Crystal & Space group & Theory & Result \\
\hline
TaNiRhCu & I$\bar{4}$m2, tetragonal & r2SCAN meta-GGA & electrons per atom (filled shells, Ta 5d) 4.0; band centre from the Fermi level (filled shells, Ta 5d) -3.14 eV; electrons per atom (filled shells, Ni 3d) 8.8; band centre from the Fermi level (filled shells, Ni 3d) -2.02 eV; electrons per atom (filled shells, Rh 4d) 8.3; band centre from the Fermi level (filled shells, Rh 4d) -3.12 eV \\
Ni9InSn2 & P4/mmm & r2SCAN meta-GGA & magnetisation 0.10 T; spin polarisation at Fermi level -70 % \\